Calculated properties

crystal	space group	functional	result
vlodavetsite (Ca2Al(SO4)2ClF2·4H2O)	-	DFT-r2SCAN	F root mean square displacement (1D RMSD) at 0 K 0.067 Å
InGeSbO6	P42nm	DFT-r2SCAN	In root mean square displacement (1D RMSD) at 0 K 0.031 Å; Ge root mean square displacement (1D RMSD) at 0 K 0.033 Å; Sb root mean square displacement (1D RMSD) at 0 K 0.028 Å; O root mean square displacement (1D RMSD) at 0 K 0.053 Å
Sr3CuIrO6	C2/c	DFT-r2SCAN	Sr root mean square displacement (1D RMSD) at 0 K 0.039 Å; Cu root mean square displacement (1D RMSD) at 0 K 0.041 Å; Ir root mean square displacement (1D RMSD) at 0 K 0.026 Å; O root mean square displacement (1D RMSD) at 0 K 0.057 Å
CsTiF4	P4/nmm	r2SCAN+U	Cs root mean square displacement (1D RMSD) at 0 K 0.049 Å; Ti root mean square displacement (1D RMSD) at 0 K 0.042 Å; F root mean square displacement (1D RMSD) at 0 K 0.073 Å
Zn4OS3	P-43m	DFT-r2SCAN	Zn root mean square displacement (1D RMSD) at 0 K 0.046 Å; O root mean square displacement (1D RMSD) at 0 K 0.056 Å; S root mean square displacement (1D RMSD) at 0 K 0.049 Å
Heusler SmAg2In	-	DFT-r2SCAN	Sm root mean square displacement (1D RMSD) at 0 K 0.038 Å; Ag root mean square displacement (1D RMSD) at 0 K 0.048 Å; In root mean square displacement (1D RMSD) at 0 K 0.041 Å
LiEu2(CN2)I3	Fd-3m	DFT-r2SCAN	Li root mean square displacement (1D RMSD) at 0 K 0.108 Å; Eu root mean square displacement (1D RMSD) at 0 K 0.041 Å; C root mean square displacement (1D RMSD) at 0 K 0.059 Å; N root mean square displacement (1D RMSD) at 0 K 0.064 Å; I root mean square displacement (1D RMSD) at 0 K 0.046 Å
CuZn2GaTe4	I-42m	r2SCAN+rVV10	Cu root mean square displacement (1D RMSD) at 0 K 0.052 Å; Zn root mean square displacement (1D RMSD) at 0 K 0.049 Å; Ga root mean square displacement (1D RMSD) at 0 K 0.045 Å; Te root mean square displacement (1D RMSD) at 0 K 0.039 Å
AgPb2Br5	C2/c	r2SCAN+rVV10	Ag root mean square displacement (1D RMSD) at 0 K 0.057 Å; Pb root mean square displacement (1D RMSD) at 0 K 0.047 Å; Br root mean square displacement (1D RMSD) at 0 K 0.053 Å
LaCo2Ge2	I4/mmm	DFT-r2SCAN	La root mean square displacement (1D RMSD) at 0 K 0.035 Å; Co root mean square displacement (1D RMSD) at 0 K 0.042 Å; Ge root mean square displacement (1D RMSD) at 0 K 0.039 Å
L12 VPd3	-	DFT-r2SCAN	V root mean square displacement (1D RMSD) at 0 K 0.045 Å; Pd root mean square displacement (1D RMSD) at 0 K 0.036 Å
Ba4SiP4	P-43n	r2SCAN+rVV10	Ba root mean square displacement (1D RMSD) at 0 K 0.041 Å; Si root mean square displacement (1D RMSD) at 0 K 0.049 Å; P root mean square displacement (1D RMSD) at 0 K 0.056 Å
α-AlH3	-	DFT-r2SCAN	Al root mean square displacement (1D RMSD) at 0 K 0.052 Å; H root mean square displacement (1D RMSD) at 0 K 0.135 Å
RbO3	P21/c	DFT-r2SCAN	Rb root mean square displacement (1D RMSD) at 0 K 0.055 Å; O root mean square displacement (1D RMSD) at 0 K 0.084 Å
Er3NiGaS7	P63	DFT-r2SCAN	Er root mean square displacement (1D RMSD) at 0 K 0.035 Å; Ni root mean square displacement (1D RMSD) at 0 K 0.046 Å; Ga root mean square displacement (1D RMSD) at 0 K 0.042 Å; S root mean square displacement (1D RMSD) at 0 K 0.050 Å
Cu2HgO4	I41/a	DFT-r2SCAN	Cu root mean square displacement (1D RMSD) at 0 K 0.037 Å; Hg root mean square displacement (1D RMSD) at 0 K 0.033 Å; O root mean square displacement (1D RMSD) at 0 K 0.057 Å
TlFeSe2	C2/m	r2SCAN+rVV10	Tl root mean square displacement (1D RMSD) at 0 K 0.052 Å; Fe root mean square displacement (1D RMSD) at 0 K 0.047 Å; Se root mean square displacement (1D RMSD) at 0 K 0.050 Å
Co3TeO8	R-3m	r2SCAN+U+rVV10	Co root mean square displacement (1D RMSD) at 0 K 0.034 Å; Te root mean square displacement (1D RMSD) at 0 K 0.030 Å; O root mean square displacement (1D RMSD) at 0 K 0.050 Å
α-quartz SiO2	-	DFT-r2SCAN	Si root mean square displacement (1D RMSD) at 0 K 0.042 Å; O root mean square displacement (1D RMSD) at 0 K 0.060 Å
BaLa2PdO5	P4/mbm	DFT-r2SCAN	Ba root mean square displacement (1D RMSD) at 0 K 0.041 Å; La root mean square displacement (1D RMSD) at 0 K 0.032 Å; Pd root mean square displacement (1D RMSD) at 0 K 0.032 Å; O root mean square displacement (1D RMSD) at 0 K 0.063 Å
La2OS2	Cmc21	DFT-r2SCAN	La root mean square displacement (1D RMSD) at 0 K 0.035 Å; O root mean square displacement (1D RMSD) at 0 K 0.063 Å; S root mean square displacement (1D RMSD) at 0 K 0.053 Å
Na2Sb4O7	C2/c	DFT-r2SCAN	Na root mean square displacement (1D RMSD) at 0 K 0.070 Å; Sb root mean square displacement (1D RMSD) at 0 K 0.039 Å; O root mean square displacement (1D RMSD) at 0 K 0.063 Å
Ni3P	Cmcm	DFT-r2SCAN	Ni root mean square displacement (1D RMSD) at 0 K 0.041 Å; P root mean square displacement (1D RMSD) at 0 K 0.043 Å
CsCl-type ScRu	-	DFT-r2SCAN	Sc root mean square displacement (1D RMSD) at 0 K 0.044 Å; Ru root mean square displacement (1D RMSD) at 0 K 0.036 Å